Calculated properties

ordered Ba0.5Ca0.5TiO3 (I-42m), +2.4% biaxial strain in the (100) plane | DFT-PBEsol | volume per atom 12 Å3/atom
ScAl3O6 (R3) | MACE-MPA-0 (machine-learned potential) (remark: without LO-TO splitting) | highest optical phonon frequency at Γ 704 cm⁻¹
Cu3VSe2S2 (Cmm2), -2.4% biaxial strain in the (010) plane | DFT-r2SCAN | volume per atom 20 Å3/atom
LiAu2 (P-3m1) | PBE+D3 | density of states N(E) averaged over approximately E_F ± 0.2 eV 0.236 states/eV per atom | Fermi velocity averaged over the Fermi surface 13.80 10⁵ m/s
ZrPtGe (P4/nmm) | vdW-DF (remark: doubtful: it includes the strain energy of another functional's geometry) | E − E(F-43m ordering) 374.7 meV per atom
LiZn3SbO6 (R-3c) | HSE06@PBE | calculated smallest direct gap 3.268 eV
ordered Sn0.5Si0.5O2 (P21/c), +2.4% biaxial strain in the (001) plane | DFT-r2SCAN | electron band mass 0.30 m_0
Li3In (Fm-3m), +3% uniaxial strain along [110] | DFT-PBE | mass density 3.020 g/cc | ⟨d_NN⟩ 2.874 Å | shortest In nearest-neighbour distance 2.879 Å | distance from In to its farthest first-shell neighbor 2.911 Å | mean transverse strain ε_trans -0.642 %
wurtzite CdSe (P63mc), +1.5% biaxial strain in the (0001) plane, other dimensions held | DFT-PBEsol | ⟨d_NN⟩ 2.656 Å | shortest Cd nearest-neighbour distance 2.656 Å | distance from Cd to its farthest first-shell neighbor 2.657 Å
In3PSb2 (P3m1) | DFT-r2SCAN | volume per atom 32 Å3/atom
ordered InGa0.5Al0.5S3 (P-6m2) | MACE-MPA-0 (machine-learned potential) | frequency of the lowest Γ-point optical mode (negative values denote imaginary frequencies) -83.54 cm⁻¹
BiAsSe2Te, 2D sheet | HSE06@PBE | calculated energy gap 1.4 eV
Fe4CoO5 (I4/mmm), +4.5% shear strain between [110] and [001] | AM05 | total magnetic moment per atom 1.9 μ_B/atom
Ti2CS2 (I4/mmm) | rVV10 | volume per atom 18 Å3/atom
NaBeSb (P63/mmc), -2.4% biaxial strain in the (0001) plane, other dimensions held | SevenNet-0+D3(BJ) (machine-learned potential) | strain energy E_s 13.03 meV per atom | mean in-plane stress (negative in compression) -4.199 GPa
NbMoCN (P3m1) | LAK (remark: doubtful: it includes the strain energy of another functional's geometry) | formation energy -0.6 eV atom⁻¹